Q: What does DFT-r2SCAN give for tetragonal TaPb2ScO6 (space group P4/mmm, no. 123) (at 4 GPa)?
A: The atomic volume is 13.2 A^3/atom.

Task: estimate the r2SCAN+D3(BJ) result for As (space group C2/m).
Answer: mean density of states in a window of roughly ±0.4 eV centred on EF 0.115 states/eV per atom, polycrystalline shear modulus in the Voigt-Reuss-Hill approximation 29.50 GPa, VRH Young's modulus 71.95 GPa and ν (Hill average) 0.219
As measured, As (R-3m) has a Young's modulus of 39 GPa.

Task: estimate the HISS result for hexagonal MnCN2 (space group P6_3/mmc, no. 194) (remark: not the ground state).
Answer: c44 11.84 GPa, largest single-site spin moment (m_max) 4.515 μB and ν (Hill average) 0.367

Task: estimate the DFT-PBEsol result for Sc4Bi2PSe (space group P4/mmm).
Answer: mean density of states in a window of roughly ±0.2 eV centred on EF 0.302 states/eV per atom, polycrystalline shear modulus in the Voigt-Reuss-Hill approximation 44.41 GPa, VRH Young's modulus 111.9 GPa, c11 180.9 GPa, c12 26.14 GPa and c13 26.47 GPa